Computed values

At the r2SCAN+D3(BJ) level, a Se-for-I substitution (site 3 of 3) in monoclinic LuSbI6 (C2, No. 5) (1 of 24 replaced) shows a substitution energy E_sub of 1.74 eV.